Calculated properties

Within DD-RSH-CAM, a vanadium substitutional on boron in cubic boron arsenide (remark: this method missed its lab check) is found to have a highest thermodynamically stable charge state of 1 e and a minimum stable charge state of -1 e.